DFT results

Within DFT-LDA, Be substituting for Ge in hexagonal-diamond Ge (space group P63/mmc) (2.78% Be) is found to have a calculated energy gap between occupied and unoccupied states of 0.000 eV.